Computed values

[HSE] Al-doped t-HfO2 (P42/nmc, 6.25% cation substitution, 1.56% of O sites vacant for charge compensation, dopants filling successive cation planes normal to the polar-phase c axis), no external stress, supercell composition Hf30Al2O63 (remark: not checked against measurements; the tetragonal cell is distorted, and is tetragonal only on average): ε∞ (mean) = 4.33
[DD-RSH-CAM] zinc-blende GaP, Ru-for-Ga substitution: maximum stable charge state = 1 e